Calculated properties

* Zr4RuCu (Cmmm): r²SCAN+rVV10 density of states within about 0.2 eV of the Fermi level 0.585 states/eV per atom
* Y2AuAg (Amm2, No. 38): SOGGA density of states within about 0.2 eV of the Fermi level 0.796 states/eV per atom, mean Fermi velocity 3.429 10⁵ m/s
* Ti3W5 (C2): rSCAN density of states within about 0.2 eV of the Fermi level 0.928 states/eV per atom
* CaAu2Si2 (I4/mmm, No. 139): DFT-r2SCAN density of states within about 0.2 eV of the Fermi level 0.259 states/eV per atom, Drude plasma energy (mean over directions) 5.696 eV, Drude plasma energy (in the basal plane) 5.455 eV, Drude plasma energy (along c) 6.151 eV, resistivity times mean free path, ρλ (mean over directions) 15.06 10⁻¹⁶ Ω m², resistivity times mean free path, ρλ (in the basal plane) 16.43 10⁻¹⁶ Ω m²
* V2NiPd5 (I4/mmm, No. 139): vdW-DF2 density of states within about 0.2 eV of the Fermi level 1.350 states/eV per atom, spin polarisation near the Fermi level 87.05 %, largest spin moment on one atom 1.470 μB
* Si4CGe3 (Amm2, No. 38): DFT (LDA) density of states within about 0.2 eV of the Fermi level 0.074 states/eV per atom
* Mo2PtNi (Pmm2, No. 25): LAK density of states within about 0.2 eV of the Fermi level 0.725 states/eV per atom, mean Fermi velocity 3.654 10⁵ m/s
* PtGeSi (P4/nmm, No. 129): MS2 density of states within about 0.2 eV of the Fermi level 0.353 states/eV per atom
* Sn2AsS (R-3m, No. 166): BEEF-vdW density of states within about 0.2 eV of the Fermi level 0.576 states/eV per atom
* Cu2Sn3 (P-3m1, No. 164): optB88-vdW density of states within about 0.2 eV of the Fermi level 0.395 states/eV per atom
* SrMgAgSn2 (I-4m2, No. 119), -3% uniaxial strain along [001]: DFT-HSE06 density of states within about 0.2 eV of the Fermi level 0.197 states/eV per atom, uniaxial stress, positive in tension -2.619 GPa
* NbMo2Rh (Ama2, No. 40): DFT-HSE06 density of states within about 0.2 eV of the Fermi level 0.785 states/eV per atom
* NbVAu2 (P4/mmm, No. 123), -0.75% biaxial strain in the (110) plane: DFT-HSE06 density of states within about 0.2 eV of the Fermi level 0.604 states/eV per atom, mean Fermi velocity 4.734 10⁵ m/s, energy relative to the unstrained cell -0.237 meV/atom, mean in-plane stress, positive in tension -1.086 GPa
* Ta4AuC2S (P-6m2, No. 187): WC density of states within about 0.2 eV of the Fermi level 0.332 states/eV per atom
* VCrIr3Ni3 (P-6m2, No. 187): DFT-r2SCAN density of states within about 0.2 eV of the Fermi level 0.905 states/eV per atom, spin polarisation near the Fermi level 24.91 %
* Ti4TaIr3 (I4/mmm, No. 139): HISS density of states within about 0.2 eV of the Fermi level 0.162 states/eV per atom